DFT results

PET-OMat-S (machine-learned potential) run on Fe3Ni3C2 [C2], -1.5% uniaxial strain along [001] finished: E_strain = 1.331 meV/atom, uniaxial tensile stress (negative in compression) = -2.779 GPa
DFT-r2SCAN run on orthorhombic SnPbSTe [Pmm2, #25], under biaxial strain of +3% in the (001) plane, other dimensions fixed finished: E_strain = 16.17 meV/atom, average in-plane stress (σxx + σyy)/2 (tensile > 0) = 2.595 GPa
MACE-MPA-0 (machine-learned potential) run on thiospinel Co3S4, under biaxial strain of +2.25% in the (001) plane, other dimensions fixed finished: E_strain = 11.96 meV/atom, average in-plane stress (σxx + σyy)/2 (tensile > 0) = 5.560 GPa
DFT-PBE run on MoWO6, isolated sheet, biaxial strain ε∥ = +0.8% finished: E_strain = 1.007 meV/atom, avg. in-plane σ2D (tension > 0) = 1.427 N/m
PET-OMAD-S (machine-learned potential) run on tetragonal Pb5AgLa [P4/mmm, #123], biaxial ε∥ = -0.75%, (001) plane finished: E_strain = 0.319 meV/atom, average in-plane stress (σxx + σyy)/2 (tensile > 0) = -0.210 GPa
WC run on zinc-blende ZnS [F-43m], +1.6% uniaxial strain along [111] finished: E_strain = 1.876 meV/atom, uniaxial tensile stress (negative in compression) = 1.933 GPa
PET-MAD-S 1.6 (machine-learned potential) run on Sc3In2N5 [R-3m], -3% biaxial strain in the (0001) plane finished: E_strain = 32.46 meV/atom, average in-plane stress (σxx + σyy)/2 (tensile > 0) = -15.45 GPa
PET-OMat-S (machine-learned potential) run on MoW3S7Te, isolated sheet, biaxial strain ε∥ = -1.2% finished: E_strain = 4.030 meV/atom, avg. in-plane σ2D (tension > 0) = -1.834 N/m
DFT-PBEsol run on CdSnO3 [C2/m], +0.8% biaxial strain in the (100) plane finished: E_strain = 0.625 meV/atom, average in-plane stress (σxx + σyy)/2 (tensile > 0) = 1.138 GPa
PET-OMat-S (machine-learned potential) run on rhombohedral Ni2FeTeO6 [R3, #146], biaxial ε∥ = +2%, (0001) plane (remark: not the ground state) finished: E_strain = 8.241 meV/atom, average in-plane stress (σxx + σyy)/2 (tensile > 0) = 5.834 GPa
RPBE run on rhombohedral ZnMgO2 [R3m, #160], biaxial ε∥ = -2.4%, (0001) plane finished: E_strain = 11.22 meV/atom, average in-plane stress (σxx + σyy)/2 (tensile > 0) = -5.913 GPa
MACE-MPA-0+D3(BJ) (machine-learned potential) run on monoclinic GaK3Se3 [P21/c, #14], under biaxial strain of -4.5% in the (010) plane, other dimensions fixed finished: E_strain = 25.64 meV/atom, average in-plane stress (σxx + σyy)/2 (tensile > 0) = -3.433 GPa
HSEsol run on PtSnS2Se2, isolated sheet, biaxial strain ε∥ = +1.2% (remark: doubtful: it includes the strain energy of another functional's geometry) finished: E_strain = 16.09 meV/atom
SevenNet-l3i5 (machine-learned potential) run on tetragonal TiNbSr2O6 [P4/mmm, #123], biaxial ε∥ = -0.5%, (001) plane finished: E_strain = 0.713 meV/atom, average in-plane stress (σxx + σyy)/2 (tensile > 0) = -1.774 GPa
PET-MAD-S 1.6 (machine-learned potential) run on WC-type NbN, biaxial ε∥ = -1.5%, (0001) plane finished: E_strain = 8.965 meV/atom, average in-plane stress (σxx + σyy)/2 (tensile > 0) = -8.845 GPa
PET-OMat-S (machine-learned potential) run on Th2Sn3Bi3 [R-3m], +3% uniaxial strain along [0001] finished: E_strain = 5.636 meV/atom, uniaxial tensile stress (negative in compression) = 2.046 GPa